{"compound": "intermetallic Ti5Pd", "space_group": "Cmmm", "system": "(100)-oriented surface, 6.6 Å thin film", "method": "PBEsol", "E_surf [J/m2]": 1.99}
{"compound": "hafnium palladium germanide Hf2PdGe2", "space_group": "P4/mbm", "method": "r²SCAN+SOC", "volume [Å^3/atom]": 17.4}
{"compound": "barium tantalum oxide Ba5Ta4O15", "space_group": "P-3m1", "method": "HSE06", "formation energy from the elements [eV atom⁻¹]": -3.12}
{"compound": "Ir2S3", "space_group": "Pbcn", "system": "(010) surface, 12.0 Å film", "method": "HSE06", "conduction band minimum below the vacuum level [eV]": 5.14}
{"compound": "intermetallic Fe4Pt3Ni7", "space_group": "P4/mmm", "method": "AM05", "N(E) within ~0.4 eV of E_F [states/eV per atom]": 1.155, "spin polarisation in the vicinity of the Fermi level [%]": -41.50, "maximum site-projected spin moment [μ_B]": 2.705}
{"compound": "calcium chromium boride CaCr2B6", "space_group": "Immm", "system": "substitutional iron on the chromium site (Fe(Cr)), 1 in every 6 substituted", "method": "PBEsol", "remark": "doubtful: the average over energy may be far from the value at the Fermi level itself, and can even change the other way", "N(E) within ~0.4 eV of E_F [states/eV per atom]": 0.446}
{"compound": "intermetallic Fe3Co4Al", "space_group": "P4/mmm", "system": "substitutional zinc on the cobalt site (Zn(Co)), 1 in every 16 substituted", "method": "PBEsol", "cell length a [angstrom]": 3.978, "c-axis lattice parameter [angstrom]": 5.646, "mean distance between the dopant and its 14 nearest neighbours [angstrom]": 2.621, "relative change in volume per atom [%]": 0.812}
{"compound": "nickel antimonide Ni8Sb", "space_group": "I4/mmm", "system": "(101)-oriented surface, 12.9 Å thin film", "method": "PBEsol", "work function Φ [eV]": 4.77}